DFT results

When boundary diffusion of Mo in hcp Ru along the (20-21)[1-210] symmetric tilt boundary is calculated with RPBE (remark: the same calculation in r2SCAN missed its lab check), the sum of migration energy along [1-210] and any defect formation energy is 2.86 eV, the sum of migration energy along [10-1-4] and any defect formation energy is 4.05 eV, the activation energy in the easiest direction minus the bulk value is -2.03 eV and the Qgb,min − Q_bulk + E_seg is -2.22 eV.
We ran RPBE+D4 on lattice diffusion of Al in Cu (remark: the same calculation in r2SCAN missed its lab check) and found that its overall diffusion activation energy (migration plus any defect formation) is 2.45 eV.
When volume diffusion of Te in fcc Rh is calculated with DFT-r2SCAN (remark: this method missed its lab check), the overall diffusion activation energy (migration plus any defect formation) is 3.14 eV.
We ran RPBE on Ti diffusion along the Σ11 (332)[1-10] symmetric tilt grain boundary in bcc Mo (remark: the same calculation in r2SCAN missed its lab check) and found that its sum of migration energy along [1-10] and any defect formation energy is 3.06 eV, its sum of migration energy along [11-3] and any defect formation energy is 2.68 eV, its activation energy in the easiest direction minus the bulk value is -1.41 eV and its Qgb,min − Q_bulk + E_seg is -1.32 eV.